Calculated properties

compound & case & method & remark & result \\
\hline
InGaZnO4 in a low-density amorphous state at 5.24 g/cm³ & O atom (bonded to 2 In, 1 Ga and 1 Zn; 3.71 Å from the defect) at interstitial H (charge +1; as a hydroxyl; nearest metals In at 2.6 Å, In at 2.6 Å, In at 2.9 Å, Ga at 3.1 Å and In at 3.1 Å) & HSE06 on r²SCAN geometries & such values missed their lab check; a learned potential made the glass & nuclear quadrupole coupling constant C_Q of ¹⁷O -2.05 MHz \\
a-In-Zn-O (cation ratio In:Zn = 1:5) & O atom (bonded to 4 Zn; 3.00 Å from the defect) at an O vacancy (charge 0; the missing O was bonded to 4 Zn; nearest metals Zn at 1.5 Å, Zn at 1.8 Å, Zn at 2.0 Å, Zn at 2.4 Å and Zn at 3.2 Å) & LAK on r²SCAN geometries & such values missed their lab check; a learned potential made the glass & nuclear quadrupole coupling constant C_Q of ¹⁷O 2.11 MHz \\
amorphous mixed oxide of indium, gallium and zinc in the atomic proportions 2:2:1 & O atom (bonded to 1 In, 1 Ga and 2 Zn at 1.85 to 2.63 Å), quenched, defect-free, sample ID 4 & r²SCAN with semicore states & such values missed their lab check; a learned potential made the glass & nuclear quadrupole coupling constant C_Q of ¹⁷O -3.58 MHz \\
amorphous In2O3 & O atom (bonded to 3 In; 3.97 Å from the defect) at interstitial H (charge -1; as H on metal; nearest metals In at 1.9 Å, In at 1.9 Å, In at 2.6 Å, In at 2.6 Å and In at 3.8 Å) & DFT (r2SCAN) & such values missed their lab check; a learned potential made the glass; usually not the lowest form at this charge & nuclear quadrupole coupling constant C_Q of ¹⁷O 5.18 MHz; electric field gradient asymmetry parameter 0.59 \\
amorphous mixed oxide of indium, gallium and zinc in the atomic proportions 1:1:2 & O atom (bonded to 2 Ga and 2 Zn; 3.61 Å from the defect) at an O vacancy holding two H (charge +2; as one H on metal and a hydroxyl; the missing O was bonded to 1 In and 3 Zn; nearest metals Zn at 2.0 Å, Zn at 2.0 Å, In at 2.1 Å, Zn at 2.4 Å and Zn at 3.6 Å) & DFT (r2SCAN) & such values missed their lab check; a learned potential made the glass & nuclear quadrupole coupling constant C_Q of ¹⁷O 2.04 MHz; electric field gradient asymmetry parameter 0.70 \\
amorphous mixed oxide of indium, gallium and zinc in the atomic proportions 1:3:2 & O atom (bonded to 2 Ga and 1 Zn; 3.56 Å from the defect) at an O vacancy holding one H (charge +1; as H on metal; the missing O was bonded to 1 In, 1 Ga and 2 Zn; nearest metals Ga at 1.8 Å, Zn at 1.9 Å, In at 2.4 Å, Zn at 2.6 Å and Ga at 3.6 Å) & DFT (r2SCAN) & such values missed their lab check; a learned potential made the glass & nuclear quadrupole coupling constant C_Q of ¹⁷O 5.75 MHz; electric field gradient asymmetry parameter 0.68 \\
a-In-Ga-O (cation ratio In:Ga = 3:1) & O atom (bonded to 3 In; 3.58 Å from the defect) at an O vacancy holding one H (charge -1; as H on metal; the missing O was bonded to 3 In and 1 Ga; nearest metals Ga at 1.6 Å, In at 2.3 Å, In at 2.6 Å, In at 3.0 Å and In at 3.6 Å) & LAK on r²SCAN geometries & such values missed their lab check; a learned potential made the glass; it may ionize in a larger cell; metals trap two of the electrons, and in HSE06 such forms are almost never as stable as charge +1; the sign means little, as η is near 1 & nuclear quadrupole coupling constant C_Q of ¹⁷O -3.93 MHz \\
amorphous mixed oxide of indium, gallium and zinc in the atomic proportions 2:3:1 & O atom (bonded to 1 In and 2 Ga; 3.65 Å from the defect) at interstitial H (charge -1; as H on metal; nearest metals Ga at 1.8 Å, In at 2.0 Å, Ga at 2.8 Å, Ga at 3.0 Å and Ga at 3.2 Å) & HSE06 on r²SCAN geometries & such values missed their lab check; a learned potential made the glass; usually not the lowest form at this charge & nuclear quadrupole coupling constant C_Q of ¹⁷O 6.26 MHz \\